Zr impurity at the Sigma 11 (113) symmetric tilt boundary about [1-10] in fcc Al, solute coverage of one atom per 0.93 nm² | RPBE (remark: the same calculation in r2SCAN missed its lab check; may depend on the cell's size) | min E_seg vs. substitutional solute in bulk Al (E_seg < 0: segregation favored) -0.21 eV